Calculated properties

Pt3SSe3Te2 in Cm, Bi substituting for Te (site 2 of 2), 1 in 12 by MS-PBEl (remark: doubtful: it includes the strain energy of another functional's geometry) -> substitution energy E_sub 0.27 eV
Zr3NbTe8 in R-3m, Nb-site Sb, 1 in every 4 substituted by rev-vdW-DF2 (remark: doubtful: it includes the strain energy of another functional's geometry) -> substitution energy E_sub 1.61 eV